First-principles data

[a hydrogen-like model (on r2SCAN's band mass)] Al2SiTe (I-42d, #122), interstitial F (remark: a hydrogen-like estimate): acceptor CTL w.r.t. VBM = 0.04 eV, deepest defect level measured from the nearest band edge = 0.04 eV
[r2SCAN, against HSE06's band edges] Zn2GaPN4 (I-4, #82), Cr replacing Ga: acceptor CTL w.r.t. VBM = 3.23 eV, defect emission peak energy = 1.65 eV, classical capture barrier height in the configuration coordinate diagram = 1.09 eV
[r2SCAN, against HSE06's band edges] SrTe3O8 (P42/m, #84), Sb replacing Te: acceptor CTL w.r.t. VBM = 0.73 eV, deepest defect level measured from the nearest band edge = 0.73 eV
[r2SCAN+rVV10, against HSE06's band edges] cadmium beryllium telluride (CdBeTe2) (Pna21, #33), Tl replacing Cd: acceptor CTL w.r.t. VBM = 1.36 eV, deepest defect level measured from the nearest band edge = 1.36 eV
[r2SCAN+rVV10, against HSE06's band edges] Al2SbAs (I-42d), Mn on Al's site: acceptor CTL w.r.t. VBM = 0.29 eV, deepest defect level measured from the nearest band edge = 0.29 eV
[r2SCAN, against HSE06's band edges] indium aluminum phosphide (InAl3P4) (P-43m, #215), Ca replacing In: acceptor CTL w.r.t. VBM = 0.56 eV, deepest defect level measured from the nearest band edge = 0.56 eV, defect emission peak energy = 1.60 eV, classical capture barrier height in the configuration coordinate diagram = 2.51 eV
[a hydrogen-like model (on r2SCAN+rVV10's band mass)] CdZn4Te4Se (Imm2, #44), N replacing Se (remark: a hydrogen-like estimate): acceptor CTL w.r.t. VBM = 0.04 eV, deepest defect level measured from the nearest band edge = 0.04 eV
[a hydrogen-like model (on r2SCAN+rVV10's band mass)] strontium palladium arsenide (Sr3PdAs2) (Pnma, #62), interstitial P (remark: a hydrogen-like estimate): acceptor CTL w.r.t. VBM = 0.02 eV, deepest defect level measured from the nearest band edge = 0.02 eV